mercury iron fluoride (HgFeF$_{5}$) (C2/c, No. 15) by PBE+U -> net spin moment 0.00 μB per atom
magnesium nickel oxide (MgNi$_{2}$O$_{4}$) (Fd-3m, No. 227), ferromagnetic order by DFT-PBEsol -> net spin moment 0.29 μB per atom
RuRhCo2 (Cmmm) by RPBE -> net spin moment 0.53 μB per atom
chromium zirconium nitride (CrZrN$_{2}$) (P4/mmm, No. 123) by DFT (LDA) -> net spin moment 0.71 μB per atom
tetragonal SmB₅P (P4mm, No. 99), under uniaxial strain of +1.2% in the [001] direction by DFT-PBE -> net spin moment 0.84 μB per atom
Co-Ni-Al compound CoNiAl$_{2}$ (P4/mmm, No. 123), under biaxial strain of -3.6% in the (110) plane by DFT-PBEsol -> net spin moment 0.00 μB per atom
CdCl2-type cobalt chloride by revPBE+U -> net spin moment 1.00 μB per atom
Fe-Co-Mn compound Fe$_{4}$Co$_{3}$Mn (Cmmm, No. 65) by DFT-PBE -> net spin moment 2.19 μB per atom